Computed values

Calculations on gaseous Ge(vinyl)2 (name: divinylgermanium) with G0W0@ωB97X-D3(BJ)//ωB97X-D3(BJ) (remark: not checked against measurements) yield a BE of occupied level 12 (levels counted from the highest, degeneracies grouped) of 24.2 eV.
Calculations on the reactant adduct in the vapor-phase protolysis step Zr(NH2)3Cl + NH3 → Zr(NH2)4 + HCl (singlet) with ωB97X-D3(BJ) yield a molar entropy at 298 K and 1 bar referenced to the isolated reactants of -130.8 J/(mol K) and a Hirshfeld partial charge summed over the first reactant's atoms of -0.24 e.
With r2SCAN + harmonic transition-state theory, we obtain for near-interface oxygen vacancy in a-HfO2/a-SiO2 (5.6 Å into the amorphous HfO2 from interface 2, total charge +1, reaction: H in the O vacancy → the vacancy + H on a nearby anion) (remark: one path at one site in one model; only H's modes are counted; no tunnelling; not checked against measurements) a hydrogen/deuterium rate ratio of the forward reaction at 125 °C of 1.3 and a hydrogen/deuterium rate ratio of the forward reaction at 400 °C of 1.3.
Calculations on NaCl-type GaN with 6.25% Zn and 2.08% W substitution on the cation sublattice (stress-free, one quasi-random Ga44Zn3WN48 cell) with DFT-r2SCAN (remark: not checked against measurements) yield a cell length a of 4.233 Å.
Calculations on the third transition state in the aqueous cleavage of the Si-O bond of Si(NH2)3-OSiH3 (a cluster model of silicon oxynitride) by H2PO4⁻ (3 further explicit waters, etchant at 1 mol/L, associative path; at this point: H transfer) with B3LYP-D4/C-PCM yield a d(Si–O) for the bond to the leaving group of 1.638 Å and an imaginary frequency magnitude of 574 cm^-1.
With PBEsol ΔSCF on r2SCAN+rVV10 geometries, we obtain for a C atom (bonded to 2 C and F) of intact adsorbed hexafluorobutadiene on bare MgO(100) (coverage 0.71 per nm²) (remark: not checked against measurements; at best metastable, as a reacted form is lower) a C 1s ΔBE relative to C bonded to 2 C and F in the isolated gas-phase C4F6 molecule of -2.58 eV.
Calculations on adsorbed Ir(CF3C(O)CC(CF3)O)(CO)2 on the (100) surface of iridium with RPBE//rev-vdW-DF2 (remark: the same calculation in rev-vdW-DF2 missed its lab check) yield a ΔE_f (vs. Ir(s), CH4(g), H2O(g), HF(g), H2(g)) of 14.83 eV.
Calculations on the B-C pair (B(C)–C(i)) in cubic carbon (Fd-3m) (charge 0, C1 but nearly Cs symmetry) with PBEsol at r2SCAN's lattice yield a length of the defect's shortest C-C bond of 1.265 Å and an interatomic distance d_B–C from the defect B, averaged over 3 adjacent C atoms of 1.557 Å.
With DFT-PBEsol, we obtain for an unsupported (10-10) film with a thickness of 1.7 nm, made of hexagonal cobalt (P63/mmc) (16 atomic layers, both faces Co-terminated and cut 0.71 Å above the next layer) (remark: not checked against measurements) an energy per atom relative to the bulk crystal at 0 K of 0.204 eV atom⁻¹ and an effective surface energy γ_eff at 0 K (excess energy per nominal area) of 2.69 J/m².
With DD-r2SCAN, we obtain for the La-Ta pair (La(Hf)–Ta(Hf)) in ordered Hf0.5Zr0.5O2 (Pc) (an ordered alloy, in its lowest form at each charge) (remark: the spin is unsure; not checked against measurements) a relaxation volume in charge state -2 with the Fermi level at the valence band maximum of 14.1 Å³, a relaxation volume ΔV_rel of the -2 charge state, Fermi energy at the conduction band edge of 9.8 Å³, a slope of defect formation energy vs. (001) biaxial tensile strain, charge state -2, Fermi level at VBM of -177 meV/% and a slope of defect formation energy vs. tensile strain, uniaxial stress along [100], charge -2, Fermi level at the valence band edge of -28 meV/%.
With r2SCAN+rVV10//rev-vdW-DF2, we obtain for loss of one I atom from adsorbed SiI3CH3 to the surface, forming SiI2CH3* and I*, on Si-terminated Mo5Si3(110) (remark: not checked against measurements) a ΔE_r (each adsorbed species calculated separately) of -1.72 eV.
Calculations on an In atom (neighbours O at 2.02, 2.12, 2.15, 2.17 and 2.20 Å; nearest metal In at 3.17 Å; 2.36 Å from the defect) at an O vacancy (charge +2; the missing O was bonded to 4 In; nearest metals In at 2.2 Å, In at 2.2 Å, In at 2.4 Å, In at 2.4 Å and In at 3.0 Å) in amorphous oxide of In and Zn in the atomic ratio 5:1 with DFT-r2SCAN (remark: such values missed their lab check, which had only other elements; a learned potential made the glass; the sign means little, as η is near 1) yield a ¹¹⁵In quadrupolar coupling constant C_Q of 209 MHz and a quadrupolar asymmetry parameter η_Q of 0.92.
With DD-r2SCAN, we obtain for a Fe atom occupying an Al lattice site (Fe(Al)) in rhombohedral LAO (net spin 3 μB at charge +2 and 2 μB at charge +1) (remark: the spin is unsure; a lower electronic state was found; such values missed their lab check) a structural relaxation energy of the q = +2 state from the atomic positions of the q = +1 state of 0.73 eV, a S_HR in charge state +2, from the geometry of charge state +1 of 14, a ħω_eff, charge state q = +2, along the +2/+1 configuration coordinate of 40 meV, a structural relaxation energy of the q = +1 state from the atomic positions of the q = +2 state of 0.77 eV, a S_HR in charge state +1, from the geometry of charge state +2 of 15 and a ħω_eff, charge state q = +1, along the +2/+1 configuration coordinate of 42 meV.
With PBEsol on HSE06 geometries, we obtain for the Mg-Ti pair (Mg(Al)–Ti(Al)) in wurtzite aluminum nitride (charge +1, spin 1/2, about Cs symmetry, nucleus: Mg with 4 N at 1.98 to 2.21 Å, part of the defect, 2.21 Å from the atom with the most spin) (remark: the isotropic part lacks core polarization) a ²⁵Mg isotropic hyperfine coupling constant of 3.96 MHz and an anisotropic ²⁵Mg hyperfine coupling constant b (A∥ = a + 2b) of -1.36 MHz.
Calculations on the Zr-O pair (Zr(Hf)–O(i)) in ferroelectric orthorhombic hafnia (charge +1, spin 1/2, about C1 symmetry, nucleus: Zr with 8 O at 2.05 to 2.30 Å, part of the defect, 2.2 Å from the atom with the most spin) with DFT-HSE06 (remark: this charge is never the stable one; the electron may be partly the host's own; the isotropic part lacks core polarization) yield a b(⁹¹Zr) (axial hf coupling, A∥ = a + 2b) of 0.36 MHz.
With DFT-r2SCAN, we obtain for Y at the Σ9 (221)[1-10] symmetric tilt grain boundary in fcc Cu (substituting for Cu 1.6 Å from the boundary plane, one solute atom per 0.77 nm²) (remark: this method missed its lab check) an E_seg vs. substitutional solute in bulk Cu (E_seg < 0: segregation favored) of -0.61 eV.
Calculations on Li at the Σ9 (114)[1-10] symmetric tilt grain boundary in bcc Mo (substituting for Mo 1.3 Å from the boundary plane, one solute atom per 0.84 nm²) with DFT-r2SCAN (remark: this method missed its lab check) yield an E_seg vs. substitutional solute in bulk Mo (E_seg < 0: segregation favored) of -0.11 eV.
Calculations on an O atom (neighbours Zn at 2.02 Å (which has 4 O), In at 2.12 Å (5 O), Zn at 2.16 Å (5 O), In at 2.19 Å (4 O); 2.85 Å from the defect) at an O vacancy (charge 0; the missing O was bonded to 2 In and 1 Zn; nearest metals Zn at 1.6 Å, In at 1.7 Å, In at 1.8 Å, In at 3.3 Å and Zn at 3.6 Å) in amorphous oxide of In and Zn in the atomic ratio 1:2 with LAK ΔSCF on r2SCAN geometries (remark: not checked against measurements; a learned potential made the glass) yield an O 1s binding energy relative to the average for oxygen in the defect-free film of 0.27 eV.
Calculations on a surface O atom (bonded to H and Si, and to Al of the adsorbate; donating an H bond to O; level with the adsorbate-free surface's top heavy atom) beside intact adsorbed AlMeCl2 on Si(100)-(2×1) with every dimer capped by one OH and one H, the OH groups aligned on one side of the row (coverage 0.85 per nm²) with r2SCAN ΔSCF on r2SCAN+rVV10 geometries (remark: its lab check passed, but had no case like this; the surface is metastable, as it has a lower form) yield a binding energy E_b of the oxygen 1s level with respect to the vacuum level of the surface without adsorbates (calibrated to one measured line) of 537.75 eV.
Calculations on an O atom (bonded to 2 In and 2 Zn; 2.47 Å from the defect) at an O vacancy with one H 2.0 Å away (charge -1; as H on metal; the missing O was bonded to 1 In, 1 Ga and 1 Zn; the metals nearest to the vacant site are Zn at 1.6 Å, Ga at 1.7 Å, In at 2.3 Å, Zn at 3.4 Å and In at 3.4 Å) in amorphous phase of In-Ga-Zn-O with 5:1:6 cation stoichiometry with HSE06 on r2SCAN geometries (remark: such values missed their lab check; a learned potential made the glass; it may ionize in a larger cell; metals trap two of the electrons, and in HSE06 such forms are almost never as stable as charge +1) yield a ¹⁷O C_Q of 4.28 MHz.
Calculations on an In atom (bonded to 4 O at 2.11 to 2.21 Å; 2.6 Å from the defect's centre; 0.4 Å into the amorphous Al2O3 from the interface) at an O vacancy with added 2 F (charge 0; 2.3 Å into the amorphous Al2O3 from the interface) in a stack of amorphous Al2O3 on an amorphous InGaZnO4 substrate with HSE06 ΔSCF (remark: atoms' shifts narrowly missed their lab check; one small model of the interface) yield a ΔE_B(In 3d) relative to the same atom in the defect-free system of 0.55 eV.
With transition-state theory on PBEsol with r2SCAN+rVV10's prefactor, we obtain for Al adatom at a close-packed Au(100) step (remark: the same calculation in r2SCAN+rVV10 missed its lab check on barriers; the prefactor is assumed, and may be tenfold off) a step-down rate per path via exchange with a step-edge atom at 25 °C of 6e+06 s⁻¹, a step-down rate per path via exchange with a step-edge atom at 100 °C of 1e+08 s⁻¹, a step-down rate per path via exchange with a step-edge atom at 250 °C of 2.5e+09 s⁻¹ and a step-down rate per path via exchange with a step-edge atom at 400 °C of 1.5e+10 s⁻¹.
With PBEsol on HSE06 geometries, we obtain for S on C's site next to a vacancy of C in 4H-SiC (P63mc) (4H polytype, charge +1, spin 1/2, on the hexagonal site of C and the quasi-cubic site of C, about Cs symmetry, nucleus: Si with 4 C at 1.88 to 1.91 Å, 3.1 Å from the atom with the most spin, mean of 2 alike) (remark: the isotropic part lacks core polarization) a Si-29 contact hyperfine constant of -10.1 MHz and an anisotropic ²⁹Si hyperfine constant b (A∥ = a + 2b) of -0.90 MHz.
With r2SCAN+rVV10, we obtain for Be-alloyed rock-salt MgO containing 8 Be in place of Mg per 16 formula units (one quasi-random cell, stress-free, space group P1, pseudocubic axes a ≤ b ≤ c) (remark: not checked against measurements; the rock-salt cell is probably only metastable; the rock-salt cell is far from its ideal form; includes local shifts around the defects) an average polar displacement of Mg along a of 0.081 Å, an avg. Mg polar shift ∥ b of 0.084 Å, a site-averaged Mg polar displacement δ_c of 0.049 Å and a polarization estimated from nominal ionic charges of 40.5 μC/cm2.
Calculations on the reaction Rh(C2H4)2(acac)* → Rh(CH3C(O)CHC(CH2)O)(C2H4)2* + H* on Rh(111) precovered with 7.6 CO per nm² (1.57 nm² cell, acac: acetylacetonate) with rev-vdW-DF2 (remark: this method missed its lab check on clean surfaces' barriers) yield an intrinsic activation energy of the surface step, from the adsorbed reactant of 0.58 eV and a coverage-induced shift of the transition-state energy from its clean-surface value, both relative to the gas phase of 0.81 eV.
With DFT-r2SCAN, we obtain for the (100) surface of TaP (I41md) (NbAs-type structure, 16.6 Å slab, relaxed in the 1×1 cell, a cut that shares one atomic plane's atoms between the two sides, with Ta and P outermost on both sides) (remark: r2SCAN probably overstates the clean faces' magnetism; the clean faces are a reconstruction, which may need heat to form) a work function φ (the lower of its 2 distinct values) of 4.44 eV and a work function φ (the higher of its 2 distinct values) of 4.74 eV.
With r2SCAN+rVV10, we obtain for the C_Se substitution with a neighbouring V_Se on the far side of free-standing 1L 2H-MoSe2 (remark: such values missed their lab check) a donor level (+/0) above E_v of -0.22 eV, a donor level (+/0) below E_c of 1.79 eV, an ε(+1/0) − E_vac of -5.80 eV, an acceptor level (0/-) above E_v of 1.33 eV, an acceptor level (0/-) below E_c of 0.24 eV and an ε(0/-1) − E_vac of -4.25 eV.
Calculations on (3,3-dimethyl-1-butyne)dicobalt hexacarbonyl on the bare Ta(110) surface (coverage 0.81 per nm², reacted: split into Co2C12H9O6 (on Ta) and H (on Ta), 1 C-H bond opened) with rev-vdW-DF2 (remark: the same calculation in r2SCAN+rVV10 missed its lab check; other products may be lower) yield a reactive chemisorption energy, gas-phase reference (negative = exothermic) of -11.54 eV.
Calculations on a Mn atom occupying an Al lattice site (Mn(Al)) in alpha-aluminum oxide (net spin 3 μB at charge +1 and 4 μB at charge 0) with HISS (remark: a lower electronic state was found; such values missed their lab check) yield a structural relaxation energy of the q = +1 state from the atomic positions of the q = 0 state of 1.49 eV, a S_HR in charge state +1, from the geometry of charge state 0 of 20, a ħω_eff, charge state q = +1, along the +1/0 configuration coordinate of 68 meV, a structural relaxation energy of the q = 0 state from the atomic positions of the q = +1 state of 1.63 eV, a S_HR in charge state 0, from the geometry of charge state +1 of 22 and a ħω_eff, charge state q = 0, along the +1/0 configuration coordinate of 67 meV.
Calculations on gaseous Al(vinyl) (name: vinylaluminium) with G0W0@ωB97X-D3(BJ)//ωB97X-D3(BJ) (remark: not checked against measurements) yield a BE of occupied level 2 (levels counted from the highest, degeneracies grouped) of 10.4 eV, a BE of occupied level 3 (levels counted from the highest, degeneracies grouped) of 11.8 eV, a BE of occupied level 4 (levels counted from the highest, degeneracies grouped) of 14.0 eV, a BE of occupied level 5 (levels counted from the highest, degeneracies grouped) of 16.0 eV, a BE of occupied level 6 (levels counted from the highest, degeneracies grouped) of 18.8 eV and a BE of occupied level 7 (levels counted from the highest, degeneracies grouped) of 24.1 eV.
Calculations on O at an interstitial site in amorphous In-Ga-Zn oxide (In:Ga:Zn = 1:1:2 at. ratio) (at a site where it rests at charge 0 as a peroxide ion, with O bonded to Zn at 1.97 Å, In at 2.17 Å, and O bonded to Zn at 2.06 Å, Zn at 2.06 Å, Zn at 2.41 Å) with DFT-r2SCAN (remark: a learned potential made the glass; not checked against measurements, and a related check on crystals missed; the RPA puts such levels lower in energy; one site in one model) yield a transition level (0/2-) below E_c of 0.61 eV.
Calculations on Al(C2H5)2(hfac) adsorbed on Al/Cu-terminated η2-CuAl(001) (axes b < c < a) (hfac: hexafluoroacetylacetonate) with rev-vdW-DF2 (remark: this method missed its lab check) yield a surface binding energy of the adsorbate, E_b (negative if bound) of -2.87 eV and a ΔE_f (vs. Al(s), CH4(g), H2O(g), HF(g), H2(g)) of 7.85 eV.